DFT results

| crystal | space group | system | functional | remark | HSE06 diffusion barrier for interstitial copper along the most favourable path [eV] |
|---|---|---|---|---|---|
| Lu3B5O12 | Pmna | ion: Cu, by: interstitial, directions: 1 | a search for hops corrected in HSE06 (with a learned potential, which alone relaxed some or all structures) | - | 3.09 |
| VSiO₃ | No. 15 | - | HSE06 (on a learned potential's structures, which DFT didn't relax again where its forces were small, with any size correction from that potential's own relaxations, and in HSE06's lattice) | - | 1.305 |
| YSc3O6 | Ia-3 | ion: Cu, by: interstitial, directions: 1 | a search for hops corrected in HSE06 (with a learned potential, which alone relaxed some or all structures) | - | 0.919 |
| Ba3Nb4O12 | Im-3m | - | a search for hops corrected in HSE06 (with a learned potential, which alone relaxed some or all structures) | - | 4.025 |
| La₄Ti₃O₈S₄ | No. 5 | - | HSE06 (on a learned potential's structures, which DFT didn't relax again where its forces were small, with any size correction from that potential's own relaxations, and in HSE06's lattice) | - | 1.272 |
| Mg₂NbN₃ | No. 15 | - | HSE06 (on a learned potential's structures, which DFT didn't relax again where its forces were small, with any size correction from that potential's own relaxations, and in HSE06's lattice) | - | 0.108 |
| cubic perovskite lanthanum aluminate | - | - | a search for hops corrected in HSE06 (with a learned potential, which alone relaxed some or all structures) | here with no correction for the supercell's size | 1.109 |
| orthorhombic zinc germanium nitride | No. 33 | - | a search for hops corrected in HSE06 (with a learned potential, which alone relaxed some or all structures) | - | 0.383 |
| alpha-quartz germanium dioxide | No. 152 | - | a search for hops corrected in HSE06 (with a learned potential, which alone relaxed some or all structures) | - | 0.139 |
| PrAsO4 | I41/a | - | HSE06 (on a learned potential's structures, which DFT didn't relax again where its forces were small, with any size correction from that potential's own relaxations, and in HSE06's lattice) | - | 1.295 |
| SrSi₄O₉ | No. 150 | - | a search for hops corrected in HSE06 (with a learned potential, which alone relaxed some or all structures) | here with no correction for the supercell's size | 1.171 |
| AlVO4 | P-1 | - | a search for hops corrected in HSE06 (with a learned potential, which alone relaxed some or all structures) | - | 1.413 |